First-principles data

At the r²SCAN+rVV10 level, tetragonal AlZnPt<sub>2</sub> [I4/mmm, no. 139] shows a B<sub>0</sub> of 213 GPa.
According to PBEsol, orthorhombic Rh<sub>4</sub>Sr<sub>3</sub> [Immm, no. 71] has a B<sub>0</sub> of 57 GPa.
At the r²SCAN level, the (101) surface of orthorhombic Pt<sub>3</sub>B [P222<sub>1</sub>, no. 17] shows an electron work function of 5.3 eV.
At the r²SCAN+rVV10 level, hexagonal In<sub>2</sub>C<sub>3</sub>N<sub>6</sub> [P6<sub>3</sub>/mcm, no. 193] shows a formation enthalpy of 0.0 eV/atom.
According to r²SCAN, orthorhombic Pd<sub>33</sub>RhMn<sub>10</sub>I<sub>2</sub> [Amm2, no. 38] has a density ρ of 10.05 g/cm³, an E<sub>hull</sub> (compound itself excluded from the hull) of 28 meV/atom, a cohesive energy of the solid of 4.14 eV/atom and a N(E<sub>F</sub>) of 0.79 per eV per atom.
According to r²SCAN, MnB4 [Pnnm] has an elongation of the equilibrium crystal habit of 1.35, a Wulff shape flatness of 1.22, a percentage of total facet area from the dominant form in the equilibrium morphology of 49 %, a Wulff-averaged surface energy of 2.54 J m⁻², a formation energy of a 5 nm nanoparticle of -0.083 eV/atom and a Wulff crystal sphericity of 0.90.
According to vdW-DF3-opt2, As2P9 [C2/c] has an average volume per atom of 22 A^3/atom.
According to HSE06, AsBrZn2 [I-42d] has a calculated VBM–CBM gap of 2.2 eV.
At the HSE06 level, orthorhombic SiCl<sub>2</sub> [Cmcm, no. 63] shows a calculated VBM–CBM gap of 2.8 eV.
At the r²SCAN level, the (01-12) surface of rhombohedral Cr<sub>3</sub>In<sub>2</sub>O<sub>12</sub> [R-3, no. 148] (no spin) (remark: may be polar) shows an E<sub>surf</sub> of 0.8 J m⁻².
At the r²SCAN+rVV10 level, Zn3Te2Se [Cc] shows a modulus of elasticity in shear of 27 GPa and a Young's modulus of 69 GPa.
According to r²SCAN, of the electrons alone, at long wavelengths, monoclinic NbYO<sub>4</sub> [P2/c, no. 13] has an optical refractive index of 2.133 and a birefringence of 0.078.
According to r²SCAN, rhombohedral MoTi<sub>2</sub>B<sub>4</sub>C [R-3m, no. 166] has a density ρ of 5.74 g/cm³, an E<sub>hull</sub> (compound itself excluded from the hull) of 48 meV/atom, a cohesive energy of the solid of 6.75 eV/atom and a N(E<sub>F</sub>) of 0.23 per eV per atom.
According to r²SCAN+rVV10, triclinic Al<sub>2</sub>In<sub>2</sub>Zn<sub>2</sub>AgLi<sub>3</sub>S<sub>10</sub> [P1, no. 1] has a B<sub>0</sub> of 56 GPa.
At the r²SCAN+rVV10 level, tetragonal TaSr<sub>2</sub>O<sub>4</sub> [I4/mmm, no. 139] shows a surface energy for the energetically favored orientation and termination of 0.53 J m⁻².
At the r²SCAN level, rhombohedral TaMgNdPbO<sub>6</sub> [R3, no. 146] shows an average volume per atom of 13 A^3/atom.
At the r²SCAN level, orthorhombic FeW<sub>2</sub>Ge<sub>6</sub> [Immm, no. 71] shows a maximum local magnetic moment of 2.20 μ_B, a magnetization of 0.00 T, a magnitude of the spin polarisation of the Fermi-level density of states of 0.00 % and an E(lowest non-FM order) − E(FM) of -17 meV per magnetic atom.
At the r²SCAN+rVV10 level, the (0001) surface of TlSbO3 [R3m] (remark: may be polar) shows an E<sub>surf</sub> of 1.0 J m⁻².
According to r²SCAN, monoclinic RhAlF<sub>6</sub> [P2<sub>1</sub>/c, no. 14] has a calculated VBM–CBM gap of 1.8 eV.
At the r²SCAN level, tetragonal Zr<sub>4</sub>MgO<sub>9</sub> [I-4, no. 82] shows a calculated VBM–CBM gap of 4.4 eV.
At the the study of adsorption in HSE06+D4 (starting from r²SCAN's structures) level, the (0001) surface of hexagonal MnAg<sub>2</sub>TeO<sub>6</sub> [P6<sub>3</sub>22, no. 182] shows a ΔE<sub>ads</sub>(CO) at the HSE06-D4 level of -0.83 eV.
According to r²SCAN, triclinic W<sub>3</sub>InO<sub>6</sub> [P-1, no. 2] has a density ρ of 8.54 g/cm³, an E<sub>hull</sub> (compound itself excluded from the hull) of 166 meV/atom, a cohesive energy of the solid of 6.06 eV/atom and a N(E<sub>F</sub>) of 0.16 per eV per atom.
At the r²SCAN level, Ta2Os5GeB2 [P4/mbm] shows a magnetic moment of 0.0 μB per atom.
According to r²SCAN+U, monoclinic Sc<sub>4</sub>Ni<sub>5</sub>Mg<sub>10</sub>O<sub>21</sub> [C2/m, no. 12] has a density ρ of 4.36 g/cm³ and an E<sub>hull</sub> (compound itself excluded from the hull) of 48 meV/atom.
At the r²SCAN level, the (001) surface of tetragonal TaHf<sub>4</sub>N<sub>4</sub>H [I4/m, no. 87] (remark: on (001), next to Hf) shows a dissociation barrier of adsorbed NH<sub>3</sub> (r2SCAN) of 1.01 eV, a transition-state energy E<sub>TS</sub> for dissociative adsorption of NH<sub>3</sub> (r²SCAN) of -0.04 eV and a r2SCAN dissociative adsorption energy of NH<sub>3</sub> (adjacent fragments) of -2.30 eV.
At the r²SCAN level, CaAg [Cmcm] shows a density ρ of 4.58 g/cm³, an E<sub>hull</sub> (compound itself excluded from the hull) of -31 meV/atom, a cohesive energy of the solid of 2.78 eV/atom and a N(E<sub>F</sub>) of 0.62 per eV per atom.
According to r²SCAN+rVV10, the (10-11) surface of rhombohedral PbSrTe<sub>2</sub> [R-3m, no. 166] has an E<sub>surf</sub> of 0.5 J m⁻².
At the r²SCAN+rVV10 level, Cs2MgCl4 [I4/mmm] shows a B<sub>0</sub> of 24 GPa.
At the r²SCAN level, monoclinic Al<sub>2</sub>InScO<sub>6</sub> [P2<sub>1</sub>/m, no. 11] shows a formation enthalpy of -3.0 eV/atom.
According to HSE06, orthorhombic Al<sub>2</sub>ZnGeN<sub>4</sub> [Pmn2<sub>1</sub>, no. 31] has a calculated direct band gap of 4.40 eV.
At the r²SCAN level, MgBeSi2O3N2 [P63/mmc] shows a magnetic moment of 0.0 μB per atom.
According to r²SCAN, hexagonal Al<sub>3</sub>OsTa<sub>2</sub> [P6<sub>3</sub>/mmc, no. 194] has a mean E<sub>vac</sub> for a set of vacancies of 2.38 eV.